Computed values

BaAuAgGe₂ (space group I4̄m2) was studied in r²SCAN, where its DOS within ~0.4 eV of E_F equals 0.352 states/eV per atom.